We ran HSE06 on r2SCAN geometries on an O atom (bonded to 1 In and 3 Zn; 2.63 Å from the defect) at interstitial H (charge -1; as H on metal; nearest metals Zn at 1.6 Å, In at 1.8 Å, In at 3.4 Å, In at 3.4 Å and Zn at 3.4 Å) in amorphous phase of InGaZnO4 (3 K/ps quench) (remark: such values missed their lab check; a learned potential made the glass; usually not the lowest form at this charge; includes a lasting rearrangement of the glass) and found that its ¹⁷O quadrupolar coupling constant C_Q is 1.49 MHz.
When an O atom (bonded to S) of intact adsorbed MeSO3H on dried amorphous SiO2, with strained, exposed Si and 1.4 free OH per nm² (coverage 0.69 per nm²) is calculated with PBEsol ΔSCF on r2SCAN+rVV10 geometries (remark: its lab check passed, but had no case like this; one small patch, and a learned potential made the glass; the surface is metastable, as it has a lower form; at best metastable, as a reacted form is lower), the O 1s binding energy (referenced to the vacuum level of the adsorbate-free surface, calibrated to one measured line) is 539.00 eV and the O 1s BE shift from the substrate signal is 0.82 eV.